| Crystal | Case | Method | Remark | Most stable charge state over the full EF range of the a-In3GaZn2O8 bandgap [e] |
|---|---|---|---|---|
| substitutional carbon (C_O) near the interface in an amorphous Al2O3-on-In3GaZn2O8 stack, both layers amorphous | 0.3 Å into the amorphous Al2O3 from interface 1 | r2SCAN | one site in one model; shallow levels aren't counted; includes a wider rearrangement of the stack | 6 |